Ca₃Mg₄Sc(110) slab (#123), 5.3 Å film by DFT-HSE06 -> WF 3.10 eV
W₂SSe₂Te (#156), neutral W vacancy (next to 3 Se and 3 Te), 24-atom cell by r2SCAN+D3(BJ) -> average outward breathing displacement of the defect's nearest neighbours 0.003 Å, greatest distance moved by any host atom 0.356 Å
Ti₃WRu₂(110) slab (#123), 4.3 Å film by r2SCAN+SOC -> DOS within ~0.2 eV of EF 0.972 states/eV per atom
MgBe₂Zn₂S₅(112̄0) slab (#160), 5.5 Å film by DFT-PBEsol -> ionization energy 6.18 eV
Ti6CoS2 (P31m), neutral Co-on-Ti antisite (11-fold site), 27-atom cell by DFT-r2SCAN -> average outward breathing displacement of the defect's nearest neighbours -0.028 Å, greatest distance moved by any host atom 0.198 Å
Sc4Ru3Si (P4/mmm), neutral Ru-on-Si antisite, 32-atom cell by DFT-PBEsol -> DOS within ~0.4 eV of EF 0.594 states/eV per atom
YAl (Pm-3m), (110) surface, 12.6 Å film by DFT (LDA) -> DOS within ~0.2 eV of EF 0.558 states/eV per atom
Sc3CoCu2 (Cmmm) by DFT-HSE06 -> total magnetic moment per atom 0.01 μB/atom
CoCu₂Al₄ (#166) by DFT-PBEsol -> stiffness matrix element C13 74.72 GPa, stiffness matrix element C33 267.2 GPa, stiffness matrix element C44 66.31 GPa, max. atomic spin moment ms 0.650 Bohr magnetons, ν (Hill average) 0.289, polycrystalline longitudinal sound velocity 6.266 km s⁻¹
Fe₂HfSi₂(010) slab (#57), 3.5 Å film by DFT-r2SCAN (remark: doubtful) -> theoretical band gap 0.00 eV
LaSAt (#166), neutral interstitial La, 24-atom cell, from the pure elements by DFT (LDA) (remark: doubtful: it includes the strain energy of another functional's geometry) -> ΔEf 0.67 eV
BaAuSbSe₃(010) slab (#11), 8.1 Å film by r2SCAN+SOC (remark: doubtful: it includes the strain energy of another functional's geometry) -> surface energy γ 0.13 J/m^2